Calculated properties

With r2SCAN meta-GGA, we obtain for HfZr<sub>6</sub>Zn<sub>5</sub> (space group #71) a colour CIELAB (L*) of 78, a colour CIELAB (a*) of 1, a colour CIELAB (b*) of 3 and a colour CIELAB (C*) of 3.